First-principles data

Crystal  Space group  Case  Theory  Remark  Result
ZrTiSi2  No. 26  -  PET-OMat-S (machine-learned potential)  -  incompressibility 140 GPa
InGaZnO4  No. 160  -1% biaxial strain in the (0001) plane  r2SCAN  -  E_strain 2.298 meV per atom; average in-plane normal stress (+ tensile, − compressive) -3.019 GPa
TiWS2Te2  No. 156  -  rVV10  -  atomic volume 23.1 Å³ per atom
chalcopyrite ZnGeP2  No. 122  +3.38% shear strain between [100] and [001]  PBEsol  -  E_strain 4.641 meV per atom; shear component of the stress tensor 2.234 GPa
AlLa2  P4/mmm  -  PBEsol  without LO-TO splitting  highest-frequency Γ mode without LO–TO splitting 204 1/cm
GaAl2P2As  No. 44  -  HSE06  -  calculated minimum direct band gap 2.391 eV
TaRuO4  No. 65  -  HSE06  -  atomic volume 11.3 Å³ per atom
Sr4Au4AsP3  No. 44  -  PBEsol  -  density 7.471 g/cc; ⟨dNN⟩ 2.624 Å; lattice parameter a 6.000 Å; b lattice parameter 12.57 Å; unit-cell edge length c 7.701 Å; mean separation ⟨d⟩ between phosphorus and its 2 closest neighbors 2.386 Å
Rb2TiCl6  No. 164  on the lattice of Cs2TiCl6  r2SCAN  -  ⟨dNN⟩ 2.622 Å; average of the 12 shortest interatomic distances from the Rb site 3.665 Å
K2Li2TiTe4  No. 21  -  r2SCAN+D3(BJ)-ATM  without LO-TO splitting  highest-frequency Γ mode without LO–TO splitting 399 1/cm
Ga2Al2PN3  No. 25  -  PET-MAD-S 1.6 (machine-learned potential)  -  atomic volume 12.8 Å³ per atom
Pb3Ta2O8  No. 166  -  r2SCAN+rVV10  -  electron effective mass 1.29 m0
In3VO4  No. 44  -  HSE06  -  calculated Eg 1.78 eV
tetragonal YSi2  -  +3% uniaxial strain along [100]  r2SCAN+D3(BJ)-ATM+SOC  -  average DOS within approximately ±0.2 eV of the Fermi level 0.436 states/eV per atom; E_strain 3.321 meV per atom; uniaxial normal stress (compression negative) 1.246 GPa
In2AlAsSb2  No. 119  -  r2SCAN  -  atomic volume 31.0 Å³ per atom
SrInAlTe4  No. 125  -  r2SCAN+D3(BJ)-ATM  -  electron effective mass 0.24 m0